Calculated properties

Within r²SCAN, Zn2Sn2AsP3 [C2] (at 600 K) is found to have a κ_lat of 11 W m-1 K-1, an isotope-pure lattice thermal conductivity (LTC) of 12 W m-1 K-1, a lattice thermal conductivity of a polycrystal with 100 nm grains of 4.7 W m-1 K-1, a phonon thermal diffusivity Dph of 6.5 mm²/s, a ρc_v of 1.74 MJ/(m³ K) and a heat-capacity-weighted anharmonic linewidth (% of frequency) of 1.6.
orthorhombic Ba2SrBi2 [Cmc21, No. 36] (at 300 K) was studied in r²SCAN+rVV10, where its κ_lat equals 0.59 W m-1 K-1, its isotope-pure lattice thermal conductivity (LTC) equals 0.59 W m-1 K-1, its lattice thermal conductivity of a polycrystal with 100 nm grains equals 0.46 W m-1 K-1, its phonon thermal diffusivity Dph equals 0.66 mm²/s, its ρc_v equals 0.90 MJ/(m³ K) and its heat-capacity-weighted anharmonic linewidth (% of frequency) equals 3.2.
Within r²SCAN+rVV10, cubic caesium hexachlorogermanate [Fm-3m, No. 225] (at 300 K) is found to have a κ_lat of 1.0 W m-1 K-1, an isotope-pure lattice thermal conductivity (LTC) of 1.0 W m-1 K-1, a lattice thermal conductivity of a polycrystal with 100 nm grains of 0.84 W m-1 K-1, a phonon thermal diffusivity Dph of 0.75 mm²/s, a ρc_v of 1.35 MJ/(m³ K) and a heat-capacity-weighted anharmonic linewidth (% of frequency) of 4.4.
rhombohedral MgTe6O13 [R-3, No. 148] (at 300 K) was studied in r²SCAN, where its a-axis lattice thermal conductivity equals 1.7 W m-1 K-1, its b-direction phonon thermal conductivity kph equals 1.7 W m-1 K-1 and its lattice thermal conductivity along the c axis equals 1.6 W m-1 K-1.
Within r²SCAN+rVV10, monoclinic lithium tellurite [C2/c, No. 15] (at 300 K) is found to have a κ_lat of 6.0 W m-1 K-1, an isotope-pure lattice thermal conductivity (LTC) of 6.1 W m-1 K-1, a lattice thermal conductivity of a polycrystal with 100 nm grains of 4.4 W m-1 K-1, a phonon thermal diffusivity Dph of 2.6 mm²/s, a ρc_v of 2.33 MJ/(m³ K) and a heat-capacity-weighted anharmonic linewidth (% of frequency) of 1.9.
Within r²SCAN, monoclinic cobalt iodate [P21, No. 4] (at 600 K) is found to have a κ_lat of 1.3 W m-1 K-1, an isotope-pure lattice thermal conductivity (LTC) of 1.3 W m-1 K-1, a lattice thermal conductivity of a polycrystal with 100 nm grains of 1.1 W m-1 K-1, a phonon thermal diffusivity Dph of 0.49 mm²/s, a ρc_v of 2.61 MJ/(m³ K) and a heat-capacity-weighted anharmonic linewidth (% of frequency) of 6.0.
monoclinic Sr2GdBiO6 [P21/c, No. 14] (at 600 K) was studied in r²SCAN, where its κ_lat equals 1.7 W m-1 K-1, its isotope-pure lattice thermal conductivity (LTC) equals 1.7 W m-1 K-1, its lattice thermal conductivity of a polycrystal with 100 nm grains equals 1.5 W m-1 K-1, its phonon thermal diffusivity Dph equals 0.67 mm²/s, its ρc_v equals 2.61 MJ/(m³ K) and its heat-capacity-weighted anharmonic linewidth (% of frequency) equals 7.3.
Within r²SCAN+U, rhombohedral Co2FeSnO6 [R3, No. 146] (at 300 K) is found to have a κ_lat of 14 W m-1 K-1, an isotope-pure lattice thermal conductivity (LTC) of 15 W m-1 K-1, a lattice thermal conductivity of a polycrystal with 100 nm grains of 7.3 W m-1 K-1, a phonon thermal diffusivity Dph of 4.8 mm²/s, a ρc_v of 3.02 MJ/(m³ K) and a heat-capacity-weighted anharmonic linewidth (% of frequency) of 1.3.
Within r²SCAN+rVV10, rhombohedral TlYSe2 [R-3m, No. 166] (at 300 K) is found to have an a-axis lattice thermal conductivity of 1.9 W m-1 K-1, a b-direction phonon thermal conductivity kph of 1.9 W m-1 K-1 and a lattice thermal conductivity along the c axis of 1.4 W m-1 K-1.
Within r²SCAN, monoclinic ScMo2O7F [P2/c, No. 13] (at 600 K) is found to have a κ_lat of 3.0 W m-1 K-1, an isotope-pure lattice thermal conductivity (LTC) of 3.0 W m-1 K-1, a lattice thermal conductivity of a polycrystal with 100 nm grains of 2.7 W m-1 K-1, a phonon thermal diffusivity Dph of 1.0 mm²/s, a ρc_v of 2.88 MJ/(m³ K) and a heat-capacity-weighted anharmonic linewidth (% of frequency) of 4.5.
Within r²SCAN, orthorhombic AgMnCrS4 [Imma, No. 74] (at 300 K) (remark: metallic, and in good metals electrons carry most of the heat; the lattice part leaves out scattering by electrons, so may be too high) is found to have a κ_lat of 5.7 W m-1 K-1, an isotope-pure lattice thermal conductivity (LTC) of 5.7 W m-1 K-1, a lattice thermal conductivity of a polycrystal with 100 nm grains of 3.5 W m-1 K-1, a phonon thermal diffusivity Dph of 2.8 mm²/s, a ρc_v of 1.99 MJ/(m³ K) and a heat-capacity-weighted anharmonic linewidth (% of frequency) of 1.1.
A15 Ta3Sn (at 600 K) was studied in r²SCAN (remark: metallic, and in good metals electrons carry most of the heat; by r2SCAN, their part is 4.9 W/(m K) at 300 K; the lattice part leaves out scattering by electrons, so may be too high), where its κ_lat equals 3.3 W m-1 K-1, its isotope-pure lattice thermal conductivity (LTC) equals 3.3 W m-1 K-1, its lattice thermal conductivity of a polycrystal with 100 nm grains equals 2.9 W m-1 K-1, its phonon thermal diffusivity Dph equals 1.5 mm²/s, its ρc_v equals 2.21 MJ/(m³ K) and its heat-capacity-weighted anharmonic linewidth (% of frequency) equals 2.5.
Within r²SCAN, monoclinic Sr3UZr2N6 [C2/m, No. 12] (at 600 K) (remark: metallic, and in good metals electrons carry most of the heat; the lattice part leaves out scattering by electrons, so may be too high) is found to have an a-axis lattice thermal conductivity of 3.5 W m-1 K-1, a b-direction phonon thermal conductivity kph of 3.4 W m-1 K-1 and a lattice thermal conductivity along the c axis of 3.5 W m-1 K-1.
Within r²SCAN, monoclinic SrMg3TiN4 [Cm, No. 8] (at 300 K) is found to have an a-axis lattice thermal conductivity of 7.6 W m-1 K-1, a b-direction phonon thermal conductivity kph of 12 W m-1 K-1 and a lattice thermal conductivity along the c axis of 6.9 W m-1 K-1.
tetragonal BaGe2P2 [P42mc, No. 105] (at 300 K) was studied in r²SCAN, where its κ_lat equals 2.2 W m-1 K-1, its isotope-pure lattice thermal conductivity (LTC) equals 2.3 W m-1 K-1, its lattice thermal conductivity of a polycrystal with 100 nm grains equals 1.3 W m-1 K-1, its phonon thermal diffusivity Dph equals 1.5 mm²/s, its ρc_v equals 1.52 MJ/(m³ K) and its heat-capacity-weighted anharmonic linewidth (% of frequency) equals 1.8.
hexagonal Cs3Cr2Cl9 [P63/mmc, No. 194] (at 300 K) was studied in r²SCAN+U+rVV10, where its κ_lat equals 0.73 W m-1 K-1, its isotope-pure lattice thermal conductivity (LTC) equals 0.74 W m-1 K-1, its lattice thermal conductivity of a polycrystal with 100 nm grains equals 0.60 W m-1 K-1, its phonon thermal diffusivity Dph equals 0.53 mm²/s, its ρc_v equals 1.38 MJ/(m³ K) and its heat-capacity-weighted anharmonic linewidth (% of frequency) equals 4.2.